DFT results

Q: What does HSE give for interstitial O$_2$ in a-InGaZnO$_4$ (cooling rate 3 K/ps) (mean across sites adjacent to voids) (remark: a learned potential made the glass; not checked against measurements, and a related check on crystals missed)?
A: The E$_c$ − ε(2-/0) is 0.54 eV, the E$_c$ − ε(-/0) is 0.65 eV and the E$_c$ − ε(2-/-) is 0.43 eV.